Computed values

a rearranged form of amorphous Si3N4 with F and NH, after replacing 1.7 N per nm² by 3 F each (1.16 nm² cell) was studied in r2SCAN+rVV10 (remark: a rebuilt layer, which a real surface needn't reach; from a provisional projection; one patch of a glass that a learned potential made), where its mean F-Si ICOHP (added F bonded to 1 Si) equals -9.06 eV and its mean F-Si bond order ICOBI (added F bonded to 1 Si) equals 0.68.
α-quartz SiO2(0001), 9.7 geminal silanols/nm², after 6.3 OH/nm² were exchanged for F (1.44 nm² cell) was studied in r2SCAN+rVV10 (remark: from a provisional projection), where its mean F-Si ICOHP (added F bonded to 1 Si) equals -9.09 eV and its mean F-Si bond order ICOBI (added F bonded to 1 Si) equals 0.68.